First-principles data

## cubic Li2CdGe [Fm-3m, #225]
DFT-r2SCAN results
calculated Eg: 0.00 eV

## trigonal Y3Ni3Bi2Sb [P3m1, #156]
DFT-r2SCAN results
density: 8.26 g cm⁻³
energy above the convex hull of competing phases: 1 meV per atom
cohesive energy (E_coh): 4.55 eV per atom

## cubic Fe2RhSn [F-43m, #216]
DFT-PBE results
density: 9.53 g cm⁻³
energy above the convex hull of competing phases: 133 meV per atom
cohesive energy (E_coh): 4.77 eV per atom
D(EF): 0.46 per eV per atom

## hexagonal Sc3Pt2AuIn3 [P-62m, #189]
DFT-r2SCAN results
K0: 116 GPa

## Na2PdH4 [I4/mmm]
DFT-HSE06 results
magnetic moment per atom: 0.00 μB/atom

## rhombohedral Bi2Mn4Se7 [R3m, #160]
r2SCAN+rVV10 results
density: 6.56 g cm⁻³
energy above the convex hull of competing phases: 26 meV per atom
cohesive energy (E_coh): 3.63 eV per atom

## orthorhombic KZrTiF7 [Cmcm, #63]
DFT-r2SCAN results
magnetic moment per atom: 0.00 μB/atom

## tetragonal Rb2CaH4 [I4/mmm, #139]
DFT-r2SCAN results
density: 2.41 g cm⁻³
energy above the convex hull of competing phases: 4 meV per atom
cohesive energy (E_coh): 2.28 eV per atom

## cubic Rb2KAlF6 [Fm-3m, #225]
DFT-r2SCAN results
cell volume per atom: 16.2 Å³ per atom

## tetragonal CaRh4As3 [P4/mmm, #123]
DFT-r2SCAN results
rigidity modulus: 60 GPa
Young's modulus (Y): 157 GPa

## cubic BaPdF2 [Fm-3m, #225]
DFT-PBE results
calculated Eg: 0.08 eV

## orthorhombic La2Al2SeS5 [Pmc21, #26]
DFT-PBE results
E_form: -1.57 eV per atom

## tetragonal KCaBi [P4/nmm, #129], gap: HSE06, wavelength: 589, thickness: 500
r2SCAN+rVV10 with independent particles and HSE06's gap, where absorption reaches 1 per μm results
remark: by direct transitions alone, 0.20 eV above the indirect gap
optical absorption edge taken at α = 1 μm⁻¹: 1.67 eV

## rhombohedral Y2Cu2HgTe5 [R3m, #160]
DFT-r2SCAN results
density: 6.41 g cm⁻³
energy above the convex hull of competing phases: 36 meV per atom
cohesive energy (E_coh): 3.65 eV per atom

## rhombohedral Mn2CrTi2N5 [R3m, #160]
r2SCAN+rVV10 results
density: 5.32 g cm⁻³
energy above the convex hull of competing phases: 56 meV per atom
cohesive energy (E_coh): 5.65 eV per atom

## monoclinic Fe4Co5Ga [C2/m, #12]
DFT-r2SCAN results
density: 8.50 g cm⁻³
energy above the convex hull of competing phases: 6 meV per atom
cohesive energy (E_coh): 4.75 eV per atom
D(EF): 0.16 per eV per atom

## tetragonal ScNiIr2B [P4/mbm, #127]
DFT-r2SCAN results
E_form: -0.73 eV per atom

## tetragonal BaPdCl4 [I4/mcm, #140]
r2SCAN+rVV10 results
density: 3.86 g cm⁻³
energy above the convex hull of competing phases: 48 meV per atom
cohesive energy (E_coh): 3.81 eV per atom

## triclinic Li3Fe2O5 [P1, #1]
r2SCAN+U results
density: 4.01 g cm⁻³

## orthorhombic CaZrNb2N4 [Pnnm, #58]
DFT-r2SCAN results
E_form: -1.56 eV per atom

## hexagonal SrGa2 [P6/mmm, #191]
DFT-r2SCAN results
K0: 47 GPa

## hexagonal Lu2CTe [P63/mmc, #194]
DFT-r2SCAN results
cell volume per atom: 20.6 Å³ per atom

## cubic Co2GeO4 [Fd-3m, #227]
DFT-HSE06 results
E_form: -1.63 eV per atom

## tetragonal La2Mn2FeGe5 [P4mm, #99]
DFT-r2SCAN results
density: 6.75 g cm⁻³
energy above the convex hull of competing phases: 87 meV per atom
cohesive energy (E_coh): 4.31 eV per atom
D(EF): 0.39 per eV per atom

## tetragonal Li2MnSn [P4/nmm, #129]
DFT-r2SCAN results
magnetic moment per atom: 0.00 μB/atom

## rhombohedral Li9Cr2N7 [R3, #146]
DFT-r2SCAN results
E_form: -0.72 eV per atom

## hexagonal EuF2 [P63mc, #186]
DFT-r2SCAN results
magnetic moment per atom: 2.33 μB/atom

## monoclinic BaSi3P2S4 [C2, #5]
DFT-HSE06 results
calculated minimum direct band gap: 3.18 eV

## La2MgZrO6 [P21/c]
DFT-HSE06 results
calculated minimum direct band gap: 5.98 eV
density: 6.16 g cm⁻³
energy above the convex hull of competing phases: 17 meV per atom

## tetragonal CrMnAs [P4/nmm, #129]
DFT-r2SCAN results
E_form: -0.25 eV per atom

## orthorhombic InVO3 [Pmmn, #59]
DFT-HSE06 results
calculated Eg: 2.45 eV

## tetragonal NbVC2 [I41/amd, #141]
DFT-r2SCAN results
magnetic moment per atom: 0.00 μB/atom